First-principles data

1. monolayer PdSe2 on TaN(110): r2SCAN+rVV10 (remark: the sheet didn't stay whole) work of separation without relaxation 4.83 J/m^2, height of the monolayer above the substrate surface 2.36 Å, contact work function 4.43 eV, vacuum level shift on adding the 2D layer 0.800 eV
2. cubic La2Hf2O7(110) with an antifluorite Ir2P(110) overlayer: r2SCAN+rVV10 (remark: this method failed a lab check: work of separation) work of separation W_sep 1.02 J/m^2
3. Fm-3m CoSi2(110) on Pnma Sb2S3(101): r2SCAN+rVV10 (remark: this method failed a lab check: work of separation) work of separation W_sep 1.42 J/m^2
4. bilayer Nb2CSe2: r2SCAN+rVV10 normal stiffness per unit area 62.3 GPa/nm, tangential interface stiffness (Kt) 14.5 GPa/nm, vertical gap between the layers' outermost atomic centres 3.23 Å
5. Fm-3m Ag(110) on I4/mmm Ca4P2O(110), fit 3: r2SCAN+rVV10 minimum interfacial distance 2.38 Å, dipole-induced potential shift at the interface 2.53 eV
6. I4/mmm In(101) on P-6m2 TaN(10-10), fit 3: r2SCAN+rVV10 work of separation W_sep 1.17 J/m^2, minimum interfacial distance 2.35 Å, contact potential difference (CPD) -1.46 eV
7. monolayer MoSSe stacked on monolayer Bi2Te3: r2SCAN+rVV10 binding energy per unit area 15.3 meV Å⁻², vdW gap width 3.59 Å, interface dipole (ID) 0.00102 eV
8. tetragonal Pr2O2Te(101) with a 4H-CdBr2(0001) [4H polytype] overlayer: r2SCAN+rVV10 work of separation W_sep 0.312 J/m^2, minimum interfacial distance 3.30 Å, dipole-induced potential shift at the interface 0.709 eV
9. hexagonal WSe2(0001) with an orthorhombic RuP2(001) overlayer, fit 2: r2SCAN+rVV10 with HSE06 band edges VBO (RuP2 relative to WSe2) 0.209 eV, CBO (RuP2 relative to WSe2) -0.161 eV
10. monoclinic Pb2O3(100) with a cubic RbCl(110) overlayer: r2SCAN+rVV10 with HSE06 band edges VBO (RbCl relative to Pb2O3) -1.35 eV, CBO (RbCl relative to Pb2O3) 2.96 eV
11. Ti3Sn (No. 221): r²SCAN shear modulus 49 GPa, Young modulus 128 GPa
12. cubic SrF2(111) contacted by fcc Cu(110): r2SCAN+rVV10 with HSE06 band edges (remark: this method failed a lab check: a barrier's change between two metals on one substrate) n-type barrier height 2.85 eV, p-type barrier height 6.22 eV
13. cubic SrTiO3(100) with a rhombohedral La4Ti3O12(10-14) overlayer: r2SCAN+rVV10 work of separation W_sep 1.60 J/m^2, minimum interfacial distance 1.86 Å, dipole-induced potential shift at the interface -1.21 eV
14. I4/mmm ZrH2(101) on P21/c As2Se3(010), fit 2: r2SCAN+rVV10 (remark: this method failed a lab check: work of separation) work of separation W_sep 1.02 J/m^2
15. cubic TaN(100) with a cubic HoTe(100) overlayer: r2SCAN+rVV10 work of separation W_sep 1.37 J/m^2, minimum interfacial distance 2.28 Å, contact potential difference (CPD) 0.126 eV
16. monolayer ScOBr stacked on monolayer PtTeS: HSE06 with r2SCAN's spin-orbit shift calculated energy gap of PtTeS 1.23 eV, calculated energy gap of ScOBr 4.83 eV
17. monolayer PdSe2 stacked on monolayer MoTe2: r2SCAN+rVV10 with HSE06 band edges CBO (PdSe2 relative to MoTe2) 0.0797 eV
18. film of In(101) on TiO2-terminated cubic perovskite-structured BaTiO3(001): r2SCAN+rVV10 (remark: this method failed a lab check: a work of adhesion's change between two substrates) work of separation W_sep 0.870 J/m^2, adhesion work (no more than twice the surface energy of the metal) 0.866 J/m^2
19. spinel ZnGa2O4: r²SCAN crystal density 6.18 g/cm^3, energy above the convex hull of competing phases -54 meV atom⁻¹, atomization energy per atom 4.66 eV per atom; vs experiment: density = 6.1544 g/cm³
20. tetragonal Zr3GeO8(101) with a tetragonal MnF2(101) overlayer, fit 2: r2SCAN+rVV10 work of separation W_sep 1.48 J/m^2, minimum interfacial distance 1.98 Å, dipole-induced potential shift at the interface -0.273 eV
21. ZrSi2 in contact with AlGaSb2(001): r2SCAN with HSE06 band edges (remark: this method failed a lab check: a barrier's change between two contacts on one III–V crystal; this method failed a lab check: a barrier's change between two nitrides or other such compounds on Si or Ge) n-type barrier height 0.371 eV, p-type barrier height 0.477 eV
22. P63mc GaN(11-20) on R-3m Ba3V2O8(0001): r2SCAN+rVV10 with HSE06 band edges VBO (GaN relative to Ba3V2O8) 2.14 eV, CBO (GaN relative to Ba3V2O8) -0.00529 eV
23. a-HfO2/Re interface: r²SCAN (remark: a learned potential made the glass) electrode work function (WF) after interface cleavage 4.54 eV, ideal work of separation with unrelaxed surfaces 2.77 J/m^2
24. monoclinic Y2SiO5(20-1) with a hexagonal WC(10-11) overlayer, fit 2: r2SCAN+rVV10 minimum interfacial distance 2.04 Å, dipole-induced potential shift at the interface 1.23 eV